First-principles data

With r2SCAN, we obtain for the (210) surface of NbRhP in Pnma a specific surface energy of 1.70 J/m2.
Calculations on InSbS2 in Pm, #6 with r²SCAN+rVV10 yield a theoretical density of 4.82 g cm⁻³ and a cohesive energy (E_coh) of 3.43 eV atom⁻¹.